First-principles data

With PBE0-D3(BJ)/SMD//B3LYP-D4, we obtain for the aqueous cleavage of the Ga-O bond of Ga(OH)2(H2O)-OSi(OH)3 (a cluster model of a silicate of Ga) by HF (3 further explicit waters, etchant at 1 mol/L, a path on which the metal first binds the new group) (remark: this method missed its lab check; includes the metal's uptake of water; the metal may hold too few waters; forms with a further bridge, which can be much lower, were left out) a ΔG(separated reactants → product complex) at 25 °C of -18.4 kJ mol⁻¹.